DFT results

Task: estimate the HSE result for As4Ga6InSb3 (space group Cm).
Answer: computed band gap 0.39 eV

Q: What does MACE-MPA-0 (machine-learned potential) give for HfN8O4Ti7 (space group Imm2) (remark: without LO-TO splitting)?
A: The highest zone-center phonon is 817 cm-1.